First-principles data

Q: What does RPBE on r²SCAN+rVV10 geometries give for isolated Cu atom on suspended pristine bilayer SiO<sub>2</sub> (hexagonal) (remark: the same calculation in r2SCAN+rVV10 missed its lab check)?
A: The binding energy at the most stable site, relative to the free atom (positive = bound) is -0.58 eV and the transition-state energy for penetration relative to the free atom is 0.82 eV.

Q: What does r²SCAN+rVV10 give for one W atom on free-standing graphene with a divacancy whose 4 rim atoms are each terminated by one H (remark: this method missed its lab check; a lower state that displaces an atom of the sheet isn't counted)?
A: The binding energy at the most stable site, relative to the free atom (positive = bound) is 0.76 eV, the energy relative to bulk W at its deepest site is 7.60 eV and the lowest-energy-site energy with respect to an adatom on the pristine monolayer is -0.17 eV.

Task: estimate the r²SCAN+rVV10 result for one Au atom on free-standing monolayer 1H-MoS2 with a vacancy of one Mo and three of its S neighbours (cut from the upper face) (remark: this method missed its lab check).
Answer: binding energy at the most stable site, relative to the free atom (positive = bound) 3.54 eV, transition-state energy for penetration relative to the free atom -2.85 eV, energy relative to bulk Au at its deepest site 0.28 eV, ΔE<sub>TS</sub> for passing through the sheet (ref. bulk Au) 0.97 eV, lowest-energy-site energy with respect to an adatom on the pristine monolayer -2.50 eV and ΔE<sub>TS</sub> for passing through the sheet (ref. adatom on pristine sheet) -1.81 eV

Q: What does HSE06+rVV10 on r²SCAN+rVV10 geometries give for one Ir atom on a free-standing graphene membrane from which one C atom has been removed (remark: the same calculation in r2SCAN+rVV10 missed its lab check)?
A: The binding energy at the most stable site, relative to the free atom (positive = bound) is 9.36 eV, the transition-state energy for penetration relative to the free atom is -5.65 eV, the lowest-energy-site energy with respect to an adatom on the pristine monolayer is -8.18 eV and the ΔE<sub>TS</sub> for passing through the sheet (ref. adatom on pristine sheet) is -4.47 eV.

Q: What does rev-vdW-DF2 on r²SCAN+rVV10 geometries give for Y/1H-WS<sub>2</sub> free-standing monolayer with one S2 double vacancy, both S atoms of a column removed (one Y atom) (remark: the same calculation in r2SCAN+rVV10 missed its lab check)?
A: The binding energy at the most stable site, relative to the free atom (positive = bound) is 4.67 eV, the transition-state energy for penetration relative to the free atom is 1.11 eV, the lowest-energy-site energy with respect to an adatom on the pristine monolayer is -2.74 eV and the ΔE<sub>TS</sub> for passing through the sheet (ref. adatom on pristine sheet) is 3.04 eV.

Q: What does PBEsol on rescaled r²SCAN geometries give for a pair of substitutional Cl and P atoms on the Cu sublattice of cubic Cu (Fm-3m) (108-site supercell, 3.09 Å apart, on lattice sites 2.53 Å apart, sharing no host neighbours) (remark: the same calculation in r2SCAN missed its lab check on indium's pairs in Cu and Ag)?
A: The pair binding energy (positive when binding is favorable) is 0.162 eV.

Q: What does HSE06+rVV10 on r²SCAN+rVV10 geometries give for one calcium atom on free-standing monolayer 1H-WSe<sub>2</sub> with one tungsten vacancy (remark: the same calculation in r2SCAN+rVV10 missed its lab check)?
A: The binding energy at the most stable site, relative to the free atom (positive = bound) is 6.38 eV, the transition-state energy for penetration relative to the free atom is -3.90 eV, the lowest-energy-site energy with respect to an adatom on the pristine monolayer is -5.63 eV and the ΔE<sub>TS</sub> for passing through the sheet (ref. adatom on pristine sheet) is -3.15 eV.

Q: What does r²SCAN+rVV10 give for a single Au adatom on freestanding graphene with one C vacancy, lattice expanded 4% in both in-plane directions (remark: this method missed its lab check)?
A: The binding energy at the most stable site, relative to the free atom (positive = bound) is 3.63 eV, the transition-state energy for penetration relative to the free atom is -2.40 eV, the energy relative to bulk Au at its deepest site is 0.19 eV, the ΔE<sub>TS</sub> for passing through the sheet (ref. bulk Au) is 1.41 eV, the lowest-energy-site energy with respect to an adatom on the pristine monolayer is -3.03 eV and the ΔE<sub>TS</sub> for passing through the sheet (ref. adatom on pristine sheet) is -1.81 eV.

Task: estimate the RPBE on r²SCAN+rVV10 geometries result for one V atom on defect-free freestanding single-layer 1H-WSe<sub>2</sub> (remark: the same calculation in r2SCAN+rVV10 missed its lab check; a lower state that displaces an atom of the sheet isn't counted).
Answer: binding energy at the most stable site, relative to the free atom (positive = bound) 1.06 eV

Q: What does r²SCAN+rVV10 give for one tin atom on free-standing monolayer 1H-WSe<sub>2</sub> with one tungsten vacancy (remark: this method missed its lab check)?
A: The binding energy at the most stable site, relative to the free atom (positive = bound) is 4.82 eV, the transition-state energy for penetration relative to the free atom is -2.64 eV, the energy relative to bulk Sn at its deepest site is -1.43 eV, the ΔE<sub>TS</sub> for passing through the sheet (ref. bulk Sn) is 0.75 eV, the lowest-energy-site energy with respect to an adatom on the pristine monolayer is -3.84 eV and the ΔE<sub>TS</sub> for passing through the sheet (ref. adatom on pristine sheet) is -1.66 eV.

Q: What does DFT-r2SCAN give for interstitial hydrogen paired with off-centre substitutional sulfur on the aluminum site in cubic Al (Fm-3m) (108-site cell, pair separation 2.65 Å, 2 common host neighbours, H with 4 and S with 3 Al neighbours) (remark: not checked against measurements; may include binding to the vacancy beside S)?
A: The pair binding energy (positive when binding is favorable) is 0.156 eV.

Task: estimate the rev-vdW-DF2 on r²SCAN+rVV10 geometries result for lone Cs adatom on a suspended 1H-MoS<sub>2</sub> sheet, one layer thick, with a 21.8° tilt boundary of pentagons and heptagons with Mo-Mo bonds (remark: the same calculation in r2SCAN+rVV10 missed its lab check).
Answer: binding energy at the most stable site, relative to the free atom (positive = bound) 3.23 eV, transition-state energy for penetration relative to the free atom 4.92 eV, lowest-energy-site energy with respect to an adatom on the pristine monolayer -1.39 eV and ΔE<sub>TS</sub> for passing through the sheet (ref. adatom on pristine sheet) 6.76 eV

Q: What does r²SCAN+rVV10 on rev-vdW-DF2 geometries give for one calcium atom on an unsupported 1H-phase TaS<sub>2</sub> monolayer with one sulfur vacancy on the upper side (remark: this method missed its lab check; noisy, as this method makes the sheet falsely magnetic; a site away from the opening is lower)?
A: The binding energy at the most stable site, relative to the free atom (positive = bound) is 4.54 eV and the lowest-energy-site energy with respect to an adatom on the pristine monolayer is 0.45 eV.

Task: estimate the r²SCAN+rVV10 result for a single Fe atom on free-standing graphene with a double vacancy in its 555-777 reconstruction (remark: this method missed its lab check).
Answer: binding energy at the most stable site, relative to the free atom (positive = bound) 2.10 eV, transition-state energy for penetration relative to the free atom 0.19 eV, energy relative to bulk Fe at its deepest site 2.78 eV, ΔE<sub>TS</sub> for passing through the sheet (ref. bulk Fe) 5.07 eV, lowest-energy-site energy with respect to an adatom on the pristine monolayer -1.44 eV and ΔE<sub>TS</sub> for passing through the sheet (ref. adatom on pristine sheet) 0.85 eV

Task: estimate the HSE06+rVV10 on r²SCAN+rVV10 geometries result for single Cu atom on S-deficient freestanding monolayer 1T-HfS<sub>2</sub>, with a closest pair of S atoms removed from the top and bottom surfaces (remark: the same calculation in r2SCAN+rVV10 missed its lab check).
Answer: binding energy at the most stable site, relative to the free atom (positive = bound) 3.30 eV, transition-state energy for penetration relative to the free atom -2.29 eV, lowest-energy-site energy with respect to an adatom on the pristine monolayer -0.90 eV and ΔE<sub>TS</sub> for passing through the sheet (ref. adatom on pristine sheet) 0.11 eV

Task: estimate the rev-vdW-DF2 on r²SCAN+rVV10 geometries result for one Sr atom on free-standing graphene with a trivacancy (remark: the same calculation in r2SCAN+rVV10 missed its lab check).
Answer: binding energy at the most stable site, relative to the free atom (positive = bound) 4.23 eV and lowest-energy-site energy with respect to an adatom on the pristine monolayer -3.30 eV

Q: What does rev-vdW-DF2 on r²SCAN+rVV10 geometries give for Cu single atom + 21.8° 5/7 tilt GB (N-N bonds) in free-standing h-BN monolayer (remark: the same calculation in r2SCAN+rVV10 missed its lab check)?
A: The binding energy at the most stable site, relative to the free atom (positive = bound) is 0.52 eV, the transition-state energy for penetration relative to the free atom is 1.45 eV, the lowest-energy-site energy with respect to an adatom on the pristine monolayer is -0.17 eV and the ΔE<sub>TS</sub> for passing through the sheet (ref. adatom on pristine sheet) is 1.80 eV.

Q: What does HSE06+rVV10 on r²SCAN+rVV10 geometries give for single Ru atom on freestanding monolayer 1H-MoSe<sub>2</sub> with one Mo and three adjacent Se atoms removed from the upper face (remark: the same calculation in r2SCAN+rVV10 missed its lab check)?
A: The binding energy at the most stable site, relative to the free atom (positive = bound) is 6.51 eV, the transition-state energy for penetration relative to the free atom is -5.57 eV, the lowest-energy-site energy with respect to an adatom on the pristine monolayer is -4.33 eV and the ΔE<sub>TS</sub> for passing through the sheet (ref. adatom on pristine sheet) is -3.39 eV.

Q: What does HSE06+rVV10 on r²SCAN+rVV10 geometries give for one Ga atom on free-standing monolayer 1H-WS2 with two S vacancies, one in each face and as close as they can be (remark: the same calculation in r2SCAN+rVV10 missed its lab check)?
A: The binding energy at the most stable site, relative to the free atom (positive = bound) is 2.38 eV, the transition-state energy for penetration relative to the free atom is 1.13 eV, the lowest-energy-site energy with respect to an adatom on the pristine monolayer is -1.38 eV and the ΔE<sub>TS</sub> for passing through the sheet (ref. adatom on pristine sheet) is 2.13 eV.

Task: estimate the r²SCAN+rVV10 result for single W atom on defective monolayer h-BN (divacancy, free-standing) (remark: this method missed its lab check).
Answer: binding energy at the most stable site, relative to the free atom (positive = bound) 9.11 eV, transition-state energy for penetration relative to the free atom -8.09 eV, energy relative to bulk W at its deepest site -0.75 eV, ΔE<sub>TS</sub> for passing through the sheet (ref. bulk W) 0.27 eV, lowest-energy-site energy with respect to an adatom on the pristine monolayer -8.77 eV and ΔE<sub>TS</sub> for passing through the sheet (ref. adatom on pristine sheet) -7.75 eV

Task: estimate the HSE06+rVV10 on r²SCAN+rVV10 geometries result for one In adatom on free-standing monolayer 1H-MoS<sub>2</sub> with three vacant S columns around one ring (remark: the same calculation in r2SCAN+rVV10 missed its lab check).
Answer: binding energy at the most stable site, relative to the free atom (positive = bound) 3.47 eV, transition-state energy for penetration relative to the free atom -1.63 eV, lowest-energy-site energy with respect to an adatom on the pristine monolayer -1.98 eV and ΔE<sub>TS</sub> for passing through the sheet (ref. adatom on pristine sheet) -0.14 eV

Task: estimate the HSE06+rVV10 on r²SCAN+rVV10 geometries result for one V atom on defect-free freestanding single-layer 1T-PtS<sub>2</sub> (remark: the same calculation in r2SCAN+rVV10 missed its lab check).
Answer: binding energy at the most stable site, relative to the free atom (positive = bound) 4.13 eV and transition-state energy for penetration relative to the free atom -2.00 eV

Q: What does rev-vdW-DF2 on r²SCAN+rVV10 geometries give for single Sn atom on Se-deficient freestanding monolayer 1T-PtSe<sub>2</sub>, with a closest pair of Se atoms removed from the top and bottom surfaces (remark: the same calculation in r2SCAN+rVV10 missed its lab check; may not be converged)?
A: The binding energy at the most stable site, relative to the free atom (positive = bound) is 4.18 eV, the transition-state energy for penetration relative to the free atom is -2.78 eV, the lowest-energy-site energy with respect to an adatom on the pristine monolayer is -2.48 eV and the ΔE<sub>TS</sub> for passing through the sheet (ref. adatom on pristine sheet) is -1.07 eV.

Task: estimate the r²SCAN+rVV10 result for Ga/1H-WSe<sub>2</sub> free-standing monolayer with one Se2 double vacancy, both Se atoms of a column removed (one Ga atom) (remark: this method missed its lab check).
Answer: binding energy at the most stable site, relative to the free atom (positive = bound) 2.21 eV, transition-state energy for penetration relative to the free atom 0.02 eV, energy relative to bulk Ga at its deepest site 0.82 eV, ΔE<sub>TS</sub> for passing through the sheet (ref. bulk Ga) 3.05 eV, lowest-energy-site energy with respect to an adatom on the pristine monolayer -1.36 eV and ΔE<sub>TS</sub> for passing through the sheet (ref. adatom on pristine sheet) 0.87 eV

Task: estimate the RPBE on rev-vdW-DF2 geometries result for one Au atom on defect-free freestanding single-layer 1H-NbS<sub>2</sub> (remark: the same calculation in r2SCAN+rVV10 missed its lab check).
Answer: binding energy at the most stable site, relative to the free atom (positive = bound) 1.14 eV and transition-state energy for penetration relative to the free atom 1.80 eV

Task: estimate the PBEsol on rescaled r²SCAN geometries result for the N-N pair (interstitial N) in CuAl2 (I4/mcm) (θ phase structure, 96-site supercell, 2.69 Å apart, sharing 2 host neighbours, each N beside 4 Al) (remark: not checked against measurements).
Answer: pair binding energy (positive when binding is favorable) -0.224 eV

Task: estimate the HSE06+rVV10 on r²SCAN+rVV10 geometries result for one Cd atom on defect-free freestanding single-layer 1T-ZrS<sub>2</sub> (remark: the same calculation in r2SCAN+rVV10 missed its lab check; may not be converged).
Answer: binding energy at the most stable site, relative to the free atom (positive = bound) 0.22 eV and transition-state energy for penetration relative to the free atom 3.81 eV

Task: estimate the RPBE on r²SCAN+rVV10 geometries result for single W atom on freestanding pristine monolayer GaSe (remark: the same calculation in r2SCAN+rVV10 missed its lab check).
Answer: binding energy at the most stable site, relative to the free atom (positive = bound) 3.75 eV

Q: What does rev-vdW-DF2 on r²SCAN+rVV10 geometries give for one Li adatom on free-standing monolayer h-BN with a tetravacancy (one N and its three neighbours removed) whose 6 rim atoms each hold one H (remark: the same calculation in r2SCAN+rVV10 missed its lab check)?
A: The binding energy at the most stable site, relative to the free atom (positive = bound) is 0.33 eV, the transition-state energy for penetration relative to the free atom is 0.16 eV, the lowest-energy-site energy with respect to an adatom on the pristine monolayer is -0.16 eV and the ΔE<sub>TS</sub> for passing through the sheet (ref. adatom on pristine sheet) is 0.34 eV.

Task: estimate the HSE06+rVV10 on r²SCAN+rVV10 geometries result for one manganese atom on an unsupported 1H-phase MoSe<sub>2</sub> monolayer with one selenium vacancy on the upper side (remark: the same calculation in r2SCAN+rVV10 missed its lab check).
Answer: binding energy at the most stable site, relative to the free atom (positive = bound) 3.41 eV, transition-state energy for penetration relative to the free atom 0.52 eV, lowest-energy-site energy with respect to an adatom on the pristine monolayer -2.74 eV and ΔE<sub>TS</sub> for passing through the sheet (ref. adatom on pristine sheet) 1.20 eV

Task: estimate the HSE06+rVV10 on r²SCAN+rVV10 geometries result for single Na atom on freestanding monolayer 1H-MoS<sub>2</sub> with an O_S substitutional defect in the upper face (remark: the same calculation in r2SCAN+rVV10 missed its lab check).
Answer: binding energy at the most stable site, relative to the free atom (positive = bound) 1.88 eV, transition-state energy for penetration relative to the free atom 5.57 eV, lowest-energy-site energy with respect to an adatom on the pristine monolayer -0.42 eV and ΔE<sub>TS</sub> for passing through the sheet (ref. adatom on pristine sheet) 7.03 eV

Q: What does HSE06+rVV10 on r²SCAN+rVV10 geometries give for Au/1H-WS<sub>2</sub> free-standing monolayer with one S2 double vacancy, both S atoms of a column removed (one Au atom) (remark: the same calculation in r2SCAN+rVV10 missed its lab check)?
A: The binding energy at the most stable site, relative to the free atom (positive = bound) is 2.82 eV, the transition-state energy for penetration relative to the free atom is 1.13 eV, the lowest-energy-site energy with respect to an adatom on the pristine monolayer is -2.09 eV and the ΔE<sub>TS</sub> for passing through the sheet (ref. adatom on pristine sheet) is 1.86 eV.